{"formula": "FeB-type YCu", "sg": "Pnma", "xc": "optB88-vdW", "electronic DOS in a window of about ±0.4 eV centered on the Fermi energy [states/eV per atom]": 0.797}
{"formula": "Cs2HfBrCl4I", "sg": "I4mm, #107", "xc": "vdW-DF-cx", "calculated energy band gap [eV]": 2.9}